Computed values

At the rev-vdW-DF2//r²SCAN+rVV10 level, the reaction NMe2* → MeN=CH2* + H* (ligand's decomposition on a metal; following HNMe2 → NMe2* + H) on pristine Ru(0001) surface (1.01 nm² cell) shows a ΔE‡ of 0.41 eV and a ΔE‡_rev of 0.73 eV.